Calculated properties

| crystal | symmetry | case | functional | remark | work function φ [eV] |
|---|---|---|---|---|---|
| Nb₂IrPd | - | (110)-cut slab, thickness t ≈ 8 Å | vdW-DF2 | - | 4.00 |
| Sc₄PdGa₃(1 1 0) slab | P4/mmm | film thickness 11.7 Å | r²SCAN | - | 3.90 |
| V5Si | Cmmm | (100) surface, 6.1 Å film | PBEsol | - | 4.94 |
| VNbO₄(0 0 1) slab | I4₁/a | film thickness 10.1 Å | WC | - | 4.52 |
| La₂NiAgZn(0 0 1) slab | P2₁/m | film thickness 13.8 Å | WC | - | 2.41 |
| Mg4CuZn | I422 | (100) surface, 16.4 Å film | PBEsol+D3(BJ) | - | 3.54 |
| Sr₃MgIn₂(1 1 0) slab | P4/mmm | film thickness 11.5 Å | r2SCAN+SOC | - | 2.82 |
| TiV₂Se₆ | - | neutral v(V) defect in a sheet, 27-site supercell | PBEsol | - | 5.29 |
| FeBi2 | I4/mcm | (101) surface, 10.9 Å film | HSE12 | doubtful | 4.09 |
| Y5Ru4Ni | P4/mmm | (101) surface, 9.9 Å film | PBEsol | - | 3.32 |
| Ti2NiP | P21/m | (001) surface, 12.9 Å film | N12 | - | 2.62 |
| CoNi₄Si₁₀(1 0 0) slab | I4/m | film thickness 8.5 Å | r²SCAN | - | 4.84 |
| Ag₃Cu₂(1 1 0) slab | P4mm | film thickness 8.1 Å | PBEsol | - | 4.55 |
| BaMgAuGa₂(0 1 0) slab | Imm2 | film thickness 11.4 Å | r²SCAN | - | 3.41 |
| W₂Mo₃S₂Se₈ | - | Ta(W) defect (next to 6 Se) in a sheet, 25% Ta-doped | PBEsol | - | 5.41 |
| LuFe₂Si₂(1 0 0) slab | I4/mmm | film thickness 5.8 Å | PBEsol | - | 4.45 |